We ran r2SCAN+SOC on n-type carriers in HP-KB₃O₅ and found that its thermoelectric power (TEP) at 900 K with doping of 1e+21 per cubic centimetre is -55 μV K⁻¹.
We ran GW (G0W0 from r2SCAN) on Zr2Ni2GaSb [I-42d] and found that its calculated electronic band gap is 0.80 eV.
We ran r2SCAN with HSE06 band edges on a Co(Sc) center in VScO₄ [Cmcm] (remark: further charges may be stable) and found that its transition level ε(2+/1+) measured from the VBM is 0.63 eV.
We ran r2SCAN+SOC on Mn₂P [P4/nmm] and found that its magnetocrystalline anisotropy constant is -0.50 MJ/m³ and its magnetic anisotropy energy (MAE) is -0.059 meV per magnetic atom.